Simulation summary

Within r2SCAN+rVV10, monolayer α-In2Se3 (octahedral In down) on TaC(100) (remark: the sheet didn't stay whole) is found to have a change of vacuum level on adding the sheet of 0.448 eV.